Computed values

With LDA+SOC, we obtain for VN₄ (space group No. 2) (remark: not the ground state) a density of states within about 0.2 eV of the Fermi level of 0.436 states/eV per atom, a largest spin moment on one atom of 1.406 μB and a largest orbital moment on one atom, in size of 0.024 μB.
Calculations on Ca₃HfTiO₇ (space group No. 107) (under an applied pressure of 4 GPa) with r2SCAN yield a hole mass (harmonic mean over directions) of 1.334 m_e.